First-principles data

Calculations on copper on the gallium site in corundum-type Ga₂O₃ (charge state 0, 2 unpaired spins) with r²SCAN yield a Cu self-force constant along the softest principal axis of 16.7 eV/Å², an on-site force constant of Cu along the intermediate principal axis of 18.9 eV/Å² and an on-site force constant of Cu along the stiffest direction of 18.9 eV/Å².